crystal; system; method; remark; result
amorphous SiO2 with 4.1 OH per nm²; "reaction C5H9O2* + H* → tBuCOOH at a full inhibitor layer of pivalic acid (bound by tBuCOOH + OH* → C5H9O2* + H2O; 2.8 per nm²), 1.45 nm² cell"; transition-state theory on rev-vdW-DF2//r2SCAN+rVV10; "r2SCAN+rVV10 missed its lab check on layers' densities and losses; one patch of a glass that a learned potential made; the slab has a lower form; with estimated vibrations"; "Arrhenius activation energy for product desorption into the gas phase at 250 °C 0.65 eV; lg(k_des/s⁻¹) for gaseous product desorption, T = 250 °C 10.6"
a-Si3N4 surface bearing 4.3 NH2 groups and 4.3 NH groups per nm²; reaction N-H* + BCl3 → N-BCl2* + HCl, 1.16 nm² cell, gas at 10 Pa; transition-state theory on HSE06-D3(BJ)//r2SCAN+rVV10; "not checked against measurements; its edge-sharing tetrahedra may be unusually reactive; one patch of a glass that a learned potential made; the adsorbed by-product has given its proton to another atom; the slab has a lower form"; "Arrhenius activation energy for product desorption into the gas phase at 250 °C 0.79 eV; lg(k_des/s⁻¹) for gaseous product desorption, T = 250 °C 8.6"
amorphous TiO2 with 4.1 OH per 100 Å² of surface; "reaction O-H* + Ru(EtCp)2 → O-Ru(EtCp)* + EtCpH (Ru(EtCp)2 = bis(ethylcyclopentadienyl)ruthenium) at a full inhibitor layer of bis(dimethylamino)dimethylsilane (bound by SiMe2(NMe2)2 + H* → SiC4H12N* + C2H7N; 2.0 per nm²), 1.46 nm² cell, gas at 10 Pa"; transition-state theory on r2SCAN+rVV10; "not checked against measurements; one patch of a glass that a learned potential made; with estimated vibrations"; "Arrhenius activation energy for product desorption into the gas phase at 250 °C 0.86 eV; log10 of the pre-exponential factor for product desorption in s⁻¹ at 250 °C 18.3; lg(k_des/s⁻¹) for gaseous product desorption, T = 250 °C 10.0"
amorphous Al2O3 with 7.2 OH per 100 Å² of surface; "reaction O-H* + MoOF4 → O-MoOF3* + HF at a full inhibitor layer of acetylacetone (enol) (bound by Hacac + OH* → C5H7O2* + H2O; 3.6 per nm²), less one molecule per cell,, 1.11 nm² cell, gas at 10 Pa"; transition-state theory on r2SCAN+rVV10; "not checked against measurements; one patch of a glass that a learned potential made; the slab has a lower form; with estimated vibrations"; "Arrhenius activation energy for product desorption into the gas phase at 400 °C 0.36 eV; log10 of the pre-exponential factor for product desorption in s⁻¹ at 400 °C 14.2; lg(k_des/s⁻¹) for gaseous product desorption, T = 400 °C 11.5"
Si(100)-(2×1), with one H on each dimer atom; reaction Si-H* + HfCl4 → Si-Cl* + HfHCl3, 1.18 nm² cell, gas at 10 Pa; transition-state theory on optB88-vdW//r2SCAN+rVV10; not checked against measurements; "Arrhenius activation energy for product desorption into the gas phase at 250 °C 0.58 eV; lg(k_des/s⁻¹) for gaseous product desorption, T = 250 °C 11.8"
amorphous HfO2 with 6.7 OH per nm²; "reaction C6H6N* + H* → aniline at a full inhibitor layer of aniline (bound by aniline + OH* → C6H6N* + H2O; 4.2 per nm²), 1.19 nm² cell"; transition-state theory on r2SCAN+rVV10; "this method missed its lab check on layers' densities and losses; one patch of a glass that a learned potential made; other bonds change too; with estimated vibrations"; "Arrhenius activation energy for product desorption into the gas phase at 250 °C 1.37 eV; log10 of the pre-exponential factor for product desorption in s⁻¹ at 250 °C 18.0; lg(k_des/s⁻¹) for gaseous product desorption, T = 250 °C 4.8"
bare Cu(111); "reaction C2H5S* + H2O → EtSH + OH* at a full inhibitor layer of ethanethiol (bound by EtSH → C2H5S* + ½ H2; 6.1 per nm²), 1.48 nm² cell, gas at 10 Pa"; transition-state theory on r2SCAN+rVV10; this method missed its lab check on layers' densities and losses; "Arrhenius activation energy for product desorption into the gas phase at 250 °C 0.85 eV; log10 of the pre-exponential factor for product desorption in s⁻¹ at 250 °C 17.4; lg(k_des/s⁻¹) for gaseous product desorption, T = 250 °C 9.2"
hydroxylated monoclinic ZrO2(-111), with 4.5 bridging OH per nm²; "reaction O-H* + MoCl5 → O-MoCl4* + HCl at a full inhibitor layer of aniline (bound by aniline + OH* → C6H6N* + H2O; 2.3 per nm²), less one molecule per cell,, 1.33 nm² cell, gas at 10 Pa"; transition-state theory on HSE06-D3(BJ)//r2SCAN+rVV10; "not checked against measurements; with estimated vibrations"; "Arrhenius activation energy for product desorption into the gas phase at 400 °C 0.44 eV; lg(k_des/s⁻¹) for gaseous product desorption, T = 400 °C 12.2"
amorphous Ta2O5 with 4.7 OH per 100 Å² of surface; "reaction [C4H9O3P]H* + Ru(EtCp)2 → [C4H9O3P]Ru(EtCp)* + EtCpH (Ru(EtCp)2 = bis(ethylcyclopentadienyl)ruthenium) at a full inhibitor layer of butylphosphonic acid (bound by BuPO3H2 + OH* → PC4H10O3* + H2O; 4.7 per nm²), less one molecule per cell,, 1.27 nm² cell, gas at 10 Pa"; transition-state theory on HSE06-D3(BJ)//r2SCAN+rVV10; "not checked against measurements; one patch of a glass that a learned potential made; the reference layer relaxed to a lower form; the separated products may be too high; the slab has a lower form; with estimated vibrations"; "Arrhenius activation energy for product desorption into the gas phase at 250 °C 1.14 eV; lg(k_des/s⁻¹) for gaseous product desorption, T = 250 °C 8.7"
bare (001) face of TiSi2 in the C54 structure (Strukturbericht notation); "reaction [C4H9S]* + MoCl5 → Cl* + [C4H9S]MoCl4 at a full inhibitor layer of butanethiol (bound by BuSH → C4H9S* + H*; 5.1 per nm²), 1.57 nm² cell, gas at 10 Pa"; transition-state theory on rev-vdW-DF2//r2SCAN+rVV10; "not checked against measurements; each molecule is taken to wait as the bound ion; other bonds change too; the slab has a lower form; with estimated vibrations"; "Arrhenius activation energy for product desorption into the gas phase at 400 °C 1.32 eV; lg(k_des/s⁻¹) for gaseous product desorption, T = 400 °C 11.3"
H/O/TiN(111) with a full O layer on the next-layer N sites and an H:O ratio of 1:3, H sitting on O; reaction OH* + aniline → NHPh* + H2O, 0.93 nm² cell, gas at 10 Pa; transition-state theory on rev-vdW-DF2//r2SCAN+rVV10; not checked against measurements; "Arrhenius activation energy for product desorption into the gas phase at 250 °C 0.54 eV; lg(k_des/s⁻¹) for gaseous product desorption, T = 250 °C 10.6"
native oxide of molybdenum, modeled as amorphous MoO3 with 4.1 OH per nm²; "reaction O-H* + Hf(NMe2)4 → O-Hf(NMe2)3* + HNMe2 (Hf(NMe2)4 = tetrakis(dimethylamido)hafnium) at a full inhibitor layer of aniline (bound by aniline + OH* → C6H6N* + H2O; 2.7 per nm²), less one molecule per cell,, 1.46 nm² cell, gas at 10 Pa"; transition-state theory on r2SCAN+rVV10; "not checked against measurements; one patch of a glass that a learned potential made; with estimated vibrations"; "Arrhenius activation energy for product desorption into the gas phase at 250 °C 0.74 eV; log10 of the pre-exponential factor for product desorption in s⁻¹ at 250 °C 18.8; lg(k_des/s⁻¹) for gaseous product desorption, T = 250 °C 11.7"